Calculated properties

[harmonic transition-state theory on rev-vdW-DF2] reaction CH3OH* → CH3* + OH* on Ru(0001) precovered with 1.9 (MeCp) per nm², supercell area of 1.59 nm² (remark: this method missed its lab check on clean surfaces' barriers): log10 of the rate constant of the forward reaction in s⁻¹ at 200 °C = -0.8, log10 of the rate constant of the forward reaction in s⁻¹ at 300 °C = 1.7, log10 of the rate constant of the forward reaction in s⁻¹ at 400 °C = 3.4, base-10 logarithm of the per-site reverse rate constant in s⁻¹ at 300 °C and unit coverages = -7.2, log10 γ (reaction probability per gas-phase collision with the surface, no blocking by the layer, 300 °C) = -9.6
[harmonic transition-state theory on RPBE//rev-vdW-DF2] the reaction cyclo[CH(O)CHCHCHCH]* → cyclo[CCHCH(O)CHCH]* + H* on Rh(100): log10 of the rate constant of the forward reaction in s⁻¹ at 200 °C = 4.0, log10 of the rate constant of the forward reaction in s⁻¹ at 300 °C = 5.7, log10 of the rate constant of the forward reaction in s⁻¹ at 400 °C = 6.8, base-10 logarithm of the per-site reverse rate constant in s⁻¹ at 300 °C and unit coverages = 9.2
[harmonic transition-state theory on optB88-vdW//rev-vdW-DF2] Ru(C2H5)F4* fragmentation step giving RuF4* + C2H5* on a RuAl(110) slab with an Al/Ru mixed termination (remark: the same calculation in rev-vdW-DF2 missed its lab check on barriers; only an estimate, as no saddle converged): log10 of the rate constant of the forward reaction in s⁻¹ at 200 °C = -0.7, log10 of the rate constant of the forward reaction in s⁻¹ at 300 °C = 1.8, log10 of the rate constant of the forward reaction in s⁻¹ at 400 °C = 3.5, base-10 logarithm of the per-site reverse rate constant in s⁻¹ at 300 °C and unit coverages = -0.2
[harmonic transition-state theory on r²SCAN+rVV10//rev-vdW-DF2] elementary step Hf(NH2)Br3* → Hf(NH2)Br2* + Br* at the Hf/N-terminated (100) surface of HfN (remark: the same calculation in rev-vdW-DF2 missed its lab check on barriers): log10 of the rate constant of the forward reaction in s⁻¹ at 200 °C = 3.7, log10 of the rate constant of the forward reaction in s⁻¹ at 300 °C = 5.4, log10 of the rate constant of the forward reaction in s⁻¹ at 400 °C = 6.5, base-10 logarithm of the per-site reverse rate constant in s⁻¹ at 300 °C and unit coverages = 9.6
[harmonic transition-state theory on rev-vdW-DF2] dissociation of adsorbed SiF3N(CH3)2 into adsorbed N(CH3)2 and SiF3 on Ni/Si-terminated NiSi(010) (lattice parameters b < a < c) (remark: this method missed its lab check on barriers): log10 of the rate constant of the forward reaction in s⁻¹ at 200 °C = 10.0, log10 of the rate constant of the forward reaction in s⁻¹ at 300 °C = 10.3, log10 of the rate constant of the forward reaction in s⁻¹ at 400 °C = 10.6, base-10 logarithm of the per-site reverse rate constant in s⁻¹ at 300 °C and unit coverages = 3.6, log10 of the reactive sticking coefficient at 300 °C = -2.9
[harmonic transition-state theory on rev-vdW-DF2] the reaction SiH(CH3)3* → Si(CH3)3* + H* on Ir(111) precovered with 7.8 Si per nm², 1.03 nm² cell (remark: this method missed its lab check on clean surfaces' barriers; may be too fast, as any rise to the separated fragments isn't counted): log10 of the rate constant of the forward reaction in s⁻¹ at 200 °C = 9.2, log10 of the rate constant of the forward reaction in s⁻¹ at 300 °C = 9.6, log10 of the rate constant of the forward reaction in s⁻¹ at 400 °C = 9.9, log10 of the reactive sticking coefficient at 300 °C = -2.5
[harmonic transition-state theory on optB88-vdW//rev-vdW-DF2] SiH3N(CH3)2* dissociation to SiH2N(CH3)2* + H* on the (111) face of Si-terminated CoSi2 carrying 3.6 N(CH3)2 per nm², supercell area of 1.12 nm² (remark: the same calculation in rev-vdW-DF2 missed its lab check on clean surfaces' barriers; may be too fast, as any rise to the separated fragments isn't counted): log10 of the rate constant of the forward reaction in s⁻¹ at 200 °C = 3.7, log10 of the rate constant of the forward reaction in s⁻¹ at 300 °C = 5.0, log10 of the rate constant of the forward reaction in s⁻¹ at 400 °C = 6.0, log10 γ (reaction probability per gas-phase collision with the surface, no blocking by the layer, 300 °C) = -6.5
[harmonic transition-state theory on r²SCAN+rVV10//rev-vdW-DF2] reaction Mo(N(CH3)2)4* → Mo(CH3NCH2)(N(CH3)2)3* + H* on Si-terminated tetragonal MoSi2(112) precovered with 19.4 Mo per nm², supercell area of 1.65 nm² (remark: the same calculation in rev-vdW-DF2 missed its lab check on clean surfaces' barriers; may be too fast, as any rise to the separated fragments isn't counted): log10 of the rate constant of the forward reaction in s⁻¹ at 200 °C = 11.1, log10 of the rate constant of the forward reaction in s⁻¹ at 300 °C = 11.5, log10 of the rate constant of the forward reaction in s⁻¹ at 400 °C = 11.7, log10 of the reactive sticking coefficient at 300 °C = 0.0
[harmonic transition-state theory on RPBE//rev-vdW-DF2] dissociation of adsorbed SiH(CH3)3 to adsorbed SiH(CH3)2 and CH3 on the Mo(110) surface with (CH3)3CN preadsorbed at a coverage of 2.9 nm⁻², supercell area of 1.75 nm² (remark: only an estimate, as no saddle converged; may be too fast, as any rise to the separated fragments isn't counted; the reactant is unbound in this method, so this means little): log10 of the rate constant of the forward reaction in s⁻¹ at 200 °C = -13.7, log10 of the rate constant of the forward reaction in s⁻¹ at 300 °C = -9.5, log10 of the rate constant of the forward reaction in s⁻¹ at 400 °C = -6.6
[harmonic transition-state theory on r²SCAN+rVV10//rev-vdW-DF2] cleavage of adsorbed RuCl2(CO)3 to adsorbed RuCl(CO)3 plus adsorbed Cl on Ru/Si-terminated CsCl-type RuSi(110) precovered to 6.2 CH3 per nm², supercell area of 0.97 nm² (remark: the same calculation in rev-vdW-DF2 missed its lab check on clean surfaces' barriers; the surface itself rearranges; the layer rearranges into a higher form than its reference, and a lower one may exist; an adsorbed state may be short-lived; the barrier may be too high, as the path starts above the reactants' lowest state; the saddle has no imaginary mode on a rigid slab; may be too fast, as any rise to the separated fragments isn't counted): log10 of the rate constant of the forward reaction in s⁻¹ at 200 °C = 6.7, log10 of the rate constant of the forward reaction in s⁻¹ at 300 °C = 7.8, log10 of the rate constant of the forward reaction in s⁻¹ at 400 °C = 8.5
[harmonic transition-state theory on RPBE//rev-vdW-DF2] reaction Al(N(CH3)2)3* + ZrCp2Cl2* → Al(N(CH3)2)3Cl* + ZrCp2Cl* on Al-terminated D023-ZrAl3(110): log10 of the forward rate constant in s⁻¹ at 200 °C, per site at unit coverages = -6.5, log10 of the forward rate constant in s⁻¹ at 300 °C, per site at unit coverages = -3.2, log10 of the forward rate constant in s⁻¹ at 400 °C, per site at unit coverages = -0.9, base-10 logarithm of the per-site reverse rate constant in s⁻¹ at 300 °C and unit coverages = 1.2
[harmonic transition-state theory on r²SCAN+rVV10//rev-vdW-DF2] SiClCH3* fragmentation step giving CH3* + SiCl* on a Ti5Si3(0001) slab with an Si/Ti mixed termination (remark: the same calculation in rev-vdW-DF2 missed its lab check on barriers; run without spin, with rev-vdW-DF2's change with spin added; the program warned about an electronic state): log10 of the rate constant of the forward reaction in s⁻¹ at 200 °C = -1.2, log10 of the rate constant of the forward reaction in s⁻¹ at 300 °C = 1.4, log10 of the rate constant of the forward reaction in s⁻¹ at 400 °C = 3.3, base-10 logarithm of the per-site reverse rate constant in s⁻¹ at 300 °C and unit coverages = -0.3
[harmonic transition-state theory on optB88-vdW//rev-vdW-DF2] elementary step CCCCC* → CCC* + C2* over Al/Cu-terminated η2-CuAl(001) with lattice axes ordered b < c < a (remark: the same calculation in rev-vdW-DF2 missed its lab check on barriers; the barrier may be far too high, as the path may not begin at the reactant's lowest pose): log10 of the rate constant of the forward reaction in s⁻¹ at 200 °C = -6.3, log10 of the rate constant of the forward reaction in s⁻¹ at 300 °C = -3.0, log10 of the rate constant of the forward reaction in s⁻¹ at 400 °C = -0.6, base-10 logarithm of the per-site reverse rate constant in s⁻¹ at 300 °C and unit coverages = 7.8
[harmonic transition-state theory on optB88-vdW//rev-vdW-DF2] reaction Cu(hfac)(vtms)* → Cu(hfac)* + vtms* on Al-terminated θ-CuAl2(001) precovered with 1.6 CH3CH(CH2)CH3 per nm², 1.83 nm² cell, hfac: hexafluoroacetylacetonate, vtms: vinyltrimethylsilane, SiC5H12 (remark: the same calculation in rev-vdW-DF2 missed its lab check on clean surfaces' barriers; the layer has a lower arrangement that the search missed; the barrier may be too high, as the path starts above the reactants' lowest state; the saddle has no imaginary mode on a rigid slab; the layer rearranges into a lower form than its reference; may be too fast, as any rise to the separated fragments isn't counted): log10 of the rate constant of the forward reaction in s⁻¹ at 200 °C = 3.4, log10 of the rate constant of the forward reaction in s⁻¹ at 300 °C = 5.2, log10 of the rate constant of the forward reaction in s⁻¹ at 400 °C = 6.4, log10 γ (reaction probability per gas-phase collision with the surface, no blocking by the layer, 300 °C) = 0.0
[harmonic transition-state theory on rev-vdW-DF2] reaction Ni(CH2CHCH2)(Cp)* → Ni(Cp)* + CH2CHCH2* on Al/Ni-terminated NiAl(110) precovered with 10.7 H per nm², supercell area of 0.94 nm² (remark: this method missed its lab check on clean surfaces' barriers; DFT didn't follow the whole path; may be too fast, as any rise to the separated fragments isn't counted): log10 of the rate constant of the forward reaction in s⁻¹ at 200 °C = 3.0, log10 of the rate constant of the forward reaction in s⁻¹ at 300 °C = 4.6, log10 of the rate constant of the forward reaction in s⁻¹ at 400 °C = 5.8, log10 γ (reaction probability per gas-phase collision with the surface, no blocking by the layer, 300 °C) = -7.7
[harmonic transition-state theory on rev-vdW-DF2] SiH2OCH(CH3)2* → SiHOCH(CH3)2* + H* on the Si/Ti-terminated C54-TiSi2(131) surface (lattice parameters a < b < c) (remark: this method missed its lab check on barriers): log10 of the rate constant of the forward reaction in s⁻¹ at 200 °C = 6.5, log10 of the rate constant of the forward reaction in s⁻¹ at 300 °C = 7.8, log10 of the rate constant of the forward reaction in s⁻¹ at 400 °C = 8.7, base-10 logarithm of the per-site reverse rate constant in s⁻¹ at 300 °C and unit coverages = 7.9